Calculated properties

[BLYP+U] MgMnF4 (space group Cmmm), +2% uniaxial strain along [010]: highest spin magnetic moment among all atomic sites = 4.693 μB
[PBE+U] GdPdPb (space group P63/mmc): highest spin magnetic moment among all atomic sites = 6.950 μB
[r²SCAN] Sr₃ZnVO₆ (space group Cc, #9): highest spin magnetic moment among all atomic sites = 0.970 μB
[PBE+U] Rb₃CrO₃ (space group P2₁3, #198): highest spin magnetic moment among all atomic sites = 2.840 μB
[PBE+U] EuNi₃In₆ (space group Pmmn, #59): highest spin magnetic moment among all atomic sites = 6.730 μB
[HSEsol] TiRu2NbO8 (space group Cmmm) (remark: doubtful: differences from other cells or methods may come from unequal k-meshes, smearings or other settings): highest spin magnetic moment among all atomic sites = 0.944 μB
[LDA] PbMnI₄ (space group R3̄m, #166): highest spin magnetic moment among all atomic sites = 4.739 μB
[r²SCAN] YMnNbO₆ (space group P312, #149): highest spin magnetic moment among all atomic sites = 2.850 μB
[BLYP] La₂FeAlO₆ (space group P4/mmm, #123) (remark: doubtful): highest spin magnetic moment among all atomic sites = 2.136 μB
[PBE+U] Eu₂MgMoO₆ (space group Fm3̄m, #225): highest spin magnetic moment among all atomic sites = 6.710 μB
[GGA-PBEsol] Dy2Hf2O7 (space group Fd-3m): highest spin magnetic moment among all atomic sites = 4.820 μB
[r²SCAN] vanadium(II) selenide (space group Fm3̄m, #225) (remark: not the ground state): highest spin magnetic moment among all atomic sites = 2.672 μB
[r²SCAN] NaBe₃MnF₉ (space group P6̄c2, #188): highest spin magnetic moment among all atomic sites = 4.650 μB
[GGA-PBE] Mn₅In₃B (space group P6₃/mcm, #193): highest spin magnetic moment among all atomic sites = 3.160 μB
[r2SCAN+rVV10] CrBr3, sheet: highest spin magnetic moment among all atomic sites = 3.010 μB
[PBE+U] trimanganese tellurate (space group R3̄, #148) (remark: not the ground state): highest spin magnetic moment among all atomic sites = 4.525 μB